Calculated properties

Q: What does harmonic transition-state theory on RPBE//rev-vdW-DF2 give for the reaction Ru(CH3C(CH2)CHC(CH2)CH2)(EtCp)* → Ru(EtCp)* + CH3C(CH2)CHC(CH2)CH2* on Ru(10-15)?
A: The log10(k1/s⁻¹), forward step, T = 200 °C is 11.3, the log10(k1/s⁻¹), forward step, T = 300 °C is 11.6, the log10(k1/s⁻¹), forward step, T = 400 °C is 11.8 and the log10(k_rev/s⁻¹) at 300 °C, per site at unit coverages is -0.1.

Q: What does harmonic transition-state theory on optB88-vdW//rev-vdW-DF2 give for MoCl4(ads) → MoCl3(ads) + Cl(ads) on Mo(110) at a Si precoverage of 10.7 nm⁻² (1.12 nm² cell) (remark: the same calculation in rev-vdW-DF2 missed its lab check on clean surfaces' barriers; may be too fast, as any rise to the separated fragments isn't counted)?
A: The log10(k1/s⁻¹), forward step, T = 200 °C is 12.2, the log10(k1/s⁻¹), forward step, T = 300 °C is 12.3, the log10(k1/s⁻¹), forward step, T = 400 °C is 12.4 and the base-10 logarithm of the reactive sticking coefficient at 300 °C is 0.0.